Rh [Fm-3m], free-standing 1.14 nm thick (100) film, 6 atomic layers, with 6.9 N atoms/nm² adsorbed in an ordered layer on the top face, 300 K, current along [001] by RPBE on rescaled r2SCAN geometries (remark: not checked against measurements) -> ballistic conductance per unit width for a Fermi level shift of -0.2 eV 20.1 G₀/nm, ballistic conductance per unit width for a Fermi level shift of -0.1 eV 20.5 G₀/nm, ballistic conductance per unit width for a Fermi level shift of +0.1 eV 21.6 G₀/nm, ballistic conductance per unit width for a Fermi level shift of +0.2 eV 20.5 G₀/nm
a free-standing (011) film of 8 cation layers cut from monoclinic (P21/c) ZrO2, with 3 H2O taken up on each face per 38 Å² cell by LDA on r2SCAN+rVV10 geometries (remark: not checked against measurements; sensitive to the arrangement of H) -> magnitude of the vacuum-level step across the film 0.00 eV
the gas-phase reaction Co(Me-amd)2 → Co + CH3NC(CH3)N(CH3)N(CH3)C(CH3)NCH3, Me-amd: N,N'-dimethylacetamidinate by r2SCAN+rVV10//PBE0-D3(BJ) (remark: not checked against measurements; a ground state's spin is unsure) -> molar enthalpy of reaction at 298 K 473.5 kJ/mol
amorphous HfO2 with 6.7 OH per nm², reaction PH2(tBu) → C4H10P* + H* (by P-H scission, with the H going to the surface's O; PH2(tBu) = (tert-butyl)phosphine), 1.19 nm² cell by r2SCAN+rVV10 (remark: one patch of a glass that a learned potential made; other bonds change too) -> Bader atomic charge of the Hf atom taking part in the reaction, at the transition state 2.65 e, Bader atomic charge of the O atom taking part in the reaction, at the transition state -1.27 e, Bader atomic charge of the P atom taking part in the reaction, at the transition state 0.51 e, Bader atomic charge of the H atom taking part in the reaction, at the transition state 0.44 e